Q: What does DFT-r2SCAN give for Na3PtH4 (Cmcm)?
A: The formation energy is -0.39 eV per atom.